Simulation summary

HSE06 run on dhcp FeH [P63/mmc], (11-20) surface, 3.9 Å film (remark: doubtful) finished: WF = 3.25 eV
r2SCAN run on RuAsSe [P21/c], (001) surface, 8.5 Å film (remark: doubtful: a missing or small moment may come from starting with too little spin, or none) finished: WF = 4.91 eV
HSE06 run on CaY₂Ru, film with its surfaces parallel to the (110) planes, around 10 Å in thickness, indices relative to the ordered structure's axes, outermost Ca exchanged for Mg finished: WF = 3.31 eV
HSE06 run on monoclinic Sr₃Cu₄Al₂(110) surface [C2/m], d_slab = 8.0 Å finished: WF = 2.76 eV